Calculated properties

Compound, Symmetry, Case, Theory, Result
La4ZnTe3, No. 221, -, r²SCAN+rVV10, K0 57 GPa
BiCuTe, No. 156, -, r²SCAN+D4, density 9.13 g/cm^3; total density of states (TDOS) at EF 0.379 per eV per atom
NiPdF6, No. 148, -, r²SCAN+U, heat of formation -1.80 eV atom⁻¹
YCu3Ti4O12, No. 204, neutral O-site vacancy, r2SCAN, vacancy-induced Δμ_tot -2 μB